DFT results

Crystal; Case; Method; Remark; Result
Al on the Ni site at the coincidence interface between NiAl(110) and O-terminated α-quartz SiO2(0001); preferred site, one antisite defect in every 1.74 nm², 15:8 surface cells coincident, 30° twist, SiO2 lattice strained by 2.9% and 0.8%; r2SCAN; "an idealized interface, with no sites tried inside the SiO2; the partner has distorted"; "closest Al-Ni contact of the antisite atom 2.41 angstrom; distance from the Al antisite atom to the nearest other Al atom 2.67 angstrom; AIM charge of the Al antisite 1.56 e; Voronoi volume of the Al antisite 16.1 Å³"
aluminum substituted for nickel at the coincidence-site-lattice (CSL) interface of NiAl(110) and Ru(0001); most stable site, one antisite atom per 0.93 nm², matched at 8:15 surface cells, rotated by 30°, Ru strained by -0.2% and -2.2%; r2SCAN; an idealized interface, with no sites tried inside the Ru; "closest Al-Ni contact of the antisite atom 2.36 angstrom; closest Al-Ru contact of the antisite atom 2.42 angstrom; distance from the Al antisite atom to the nearest other Al atom 2.60 angstrom; AIM charge of the Al antisite 1.48 e; Voronoi volume of the Al antisite 13.2 Å³"